First-principles data

InGa4As2Sb3 (I-4m2); TM (remark: doubtful: it includes the strain energy of another functional's geometry); E_form: -0.11 eV per atom
Ge2 Nb2 Ni1(100) (C2/m, #12), 17.1 Å thin film; HSE06; density of states within about 0.2 eV of the Fermi energy: 0.311 states/eV per atom
Mo2 S1 Se2 Te1, Br atom occupying a S lattice site in a sheet, 16.7% Br substitution; HSE06 (remark: doubtful: the cells may be in different spin or electronic states, so their differences needn't come from the stated change); workfunction: 3.58 eV
C1 Co2 Ni1 Sc1 (P4/mmm, #123), neutral vacant C site, 30-atom supercell, referenced to the pure elements; HSE06 (remark: doubtful: it includes the strain energy of another functional's geometry); defect formation energy: 0.29 eV
Al4 Pt2 Ta1 Ti1 (Pmm2, #25), neutral C interstitial defect, 32-atom supercell, referenced to the pure elements; r2SCAN+SOC (remark: doubtful: it includes the strain energy of another functional's geometry); defect formation energy: 0.41 eV
C5 Ge3 Si6 Sn2 (Pm, #6), neutral Ge-on-Sn antisite (next to 2 C), 32-atom supercell, referenced to the pure elements; PBEsol; defect formation energy: -1.02 eV
MgZn2N2 (P-3m1), (10-11) surface, 7.7 Å film; HSE06; theoretical bandgap: 1.44 eV
Cu1 Mn1 Pd14 (P4/mmm, #123), Zn atom occupying a Pd lattice site (site 4 of 5), 1 out of 28; PBEsol; density of states within about 0.4 eV of the Fermi energy: 1.260 states/eV per atom; spin polarization ratio near the Fermi energy: 6.88 %; maximum spin magnetic moment on a single atom: 3.834 μB
Ca2 Ir3 O8 (R-3m, #166), Ag atom occupying a Ca lattice site, 1 out of 4; r2SCAN; density of states within about 0.4 eV of the Fermi energy: 0.603 states/eV per atom
AlB2-type VB₂ (P6/mmm, #191); r2SCAN; unit-cell edge length a: 2.986 angstrom; lattice parameter c: 3.012 angstrom; vs measured: a = 3.006, c = 3.056 Å
As1 Hf1 (R3m, #160), neutral vacant Hf site (site 1 of 2), calculated in a cell of 28 atoms; rSCAN; density of states within about 0.4 eV of the Fermi energy: 0.377 states/eV per atom
211 MAX phase Nb₂AlC; WC; density of states within about 0.4 eV of the Fermi energy: 0.376 states/eV per atom
Cr1 Ni5 Zn4(110) (P4/mmm, #123), 5.5 Å thin film; r2SCAN; magnetization M: 0.38 μ_B/atom
La4MnOS6 (P63mc); BEEF-vdW (remark: not the ground state); maximum spin magnetic moment on a single atom: 4.267 μB
wurtzite CdS, Ge atom occupying a Cd lattice site, 1 out of 18; HSE06 (remark: doubtful: it includes the strain energy of another functional's geometry); substitution energy E_sub: 1.95 eV
Ag2 Ge1 Hg1 Se4(100) (I-42m, #121), 14.7 Å thin film; HISS+SOC; theoretical min. direct gap: 1.499 eV
L12 NbRu₃, Pt atom occupying a Ru lattice site, 1 out of 24; SG4; density of states within about 0.4 eV of the Fermi energy: 1.061 states/eV per atom
Ag1 Au1 S2(010) (C2/m, #12), 7.2 Å thin film; r2SCAN+SOC; workfunction: 4.58 eV
B2 Ga1 Ta5 (Fmmm, #69), neutral vacant Ga site, 32-atom supercell, referenced to the pure elements; BEEF-vdW; defect formation energy: 3.84 eV
GaSF (P3m1); HSE06+D3; mean atomic volume: 19.5 Å³ per atom
Co2 Ga1 In3 Y4 (Cm, #8); PET-OMat-S (machine-learned potential); K0: 62 GPa
Al2 C1 Y6(111) (Fm-3m, #225), 16.6 Å thin film; PET-OMat-S (machine-learned potential); surface energy σ: 0.85 J/m2
As2 Np1 (P4/nmm, #129); PBEsol+SOC; density of states within about 0.4 eV of the Fermi energy: 1.506 states/eV per atom; maximum spin magnetic moment on a single atom: 2.459 μB; max. abs. orbital moment on a single atom: 2.935 μB; vs measured: ordered moment 1.45 μB (single crystal, for Np, ferromagnetic phase below 18 K, moments along c, neutron diffraction)
Al3 Cu1 Ti2(10-10) (P6₃/mmc, #194), 8.9 Å thin film; HSE06; theoretical bandgap: 0.00 eV